Computed values

At the GGA-PBEsol level, the (100) surface of NbW (Cmmm) (9.6 Å film) shows a mean distance to the nearest neighbour of 2.693 Å, a distance between the film's outermost nuclei of 7.954 Å and a shortest distance between two atoms of 2.625 Å.
According to GGA-PBE, the (010) surface of NiFe (Cmmm) (21.5 Å film) has a mean distance to the nearest neighbour of 2.497 Å, a distance between the film's outermost nuclei of 19.66 Å and a shortest distance between two atoms of 2.465 Å.